According to r2SCAN meta-GGA, BaCa3Zn3 in R-3m has a quadrupole coupling size (Ca) of 1.43 MHz, a highest NQR line (Ca) of 0.291 MHz, a field gradient Vzz (Zn) of 1.87 ×10²¹ V/m², a field gradient's asymmetry (Zn) of 0.96, a quadrupole coupling size (Zn) of 5.53 MHz and a highest NQR line (Zn) of 1.47 MHz.

According to r2SCAN shifted to the HSE06 gap, Ag2 O7 P2 in C2/c has a direct absorption at 589 nm of 5.2 per μm.